Computed values

Crystal & Space group & Functional & ρλ product along the least favorable axis [×10⁻¹⁶ Ω m²] \\
\hline
BaAu2Ga & Pmmn & DFT (r2SCAN) & 129 \\
HfPd4Al5 & P4/mmm & DFT (r2SCAN) & 15.9 \\
YCuZn3 & Cmcm & DFT (r2SCAN) & 12.2 \\
La2Cu5Zn12 & R-3m & DFT (r2SCAN) & 18.0 \\